DFT results

V5GaGe2 (I4/mcm) by SOGGA => computed band gap 0.0 eV
Ta4NbMo3 (Pmmm), neutral O_i center, 32-atom simulation cell by LDA => density of states within about 0.4 eV of the Fermi level 0.777 states/eV per atom
Zr2MoB6 (P6/mmm), Hf_Zr center, 1 in every 12 substituted by LDA => density of states within about 0.4 eV of the Fermi level 0.369 states/eV per atom
Cd2Zn2S3Se (R3m), (11-20) face, 6.0 Å thick by PBEsol => electron affinity 4.0 eV
Ga7BAs4Sb4 (P1) by HSE06 => computed widest gap near the Fermi level 0.586 eV, computed gap between filled and empty levels 0.586 eV
AgInSnTe4 (I-4), Pb_Sn center, 1 in every 5 substituted by B3PW91 => computed widest gap near the Fermi level 1.353 eV, computed gap between filled and empty levels 1.353 eV
Sr2PtSn6 (P-3m1), (0001) face, 12.0 Å thick by r²SCAN => mean distance to the nearest neighbour 2.891 Å, distance between the film's outermost nuclei 9.471 Å, shortest distance between two atoms 2.678 Å
Sc2NiGa (P4/mmm), neutral Vac_Ga center, relative to the pure elements, supercell of 32 atoms by HSE06 (remark: doubtful: it includes the strain energy of another functional's geometry) => defect formation energy 1.7 eV